Compound & Symmetry & System & Method & Remark & Superconducting temperature with 0.1 holes per atom in r2SCAN [K] & Superconducting temperature by anisotropic theory with 0.1 holes per atom in r2SCAN [K] & Electron-phonon coupling λ with 0.1 holes per atom in r2SCAN & Logarithmic mean energy of the phonons that couple with 0.1 holes per atom in r2SCAN [meV] \\
\hline
Ga$_{2}$SiS & #115 & carriers: holes, per-atom: 0.1 & r2SCAN & the doped crystal may be unstable & 2.5 & 2.5 & 0.55 & 14.3 \\